Computed values

When an O vacancy (charge +1; the missing O was bonded to 3 Ga; nearest metals Ga at 1.9 Å, Ga at 2.0 Å, Ga at 2.4 Å, Ga at 2.9 Å and In at 3.7 Å) in amorphous indium-gallium oxide (1:5 In:Ga) is calculated with hybrid DFT (HSE06) (remark: not checked against measurements; a learned potential made the glass), the excess energy over the mean of the next higher and next lower charge states (positive means never the ground state) is 1.62 eV.
We ran hybrid DFT (HSE06) on an O vacancy (charge +1; the missing O was bonded to 1 In, 1 Ga and 2 Zn; nearest metals Ga at 1.6 Å, Zn at 2.1 Å, In at 2.3 Å, Zn at 2.7 Å and Ga at 3.4 Å) in amorphous InGaZnO4 cooled from the melt at 270 K/ps (remark: not checked against measurements; a learned potential made the glass; the structure isn't a minimum in HSE06) and found that its excess energy over the mean of the next higher and next lower charge states (positive means never the ground state) is 1.19 eV.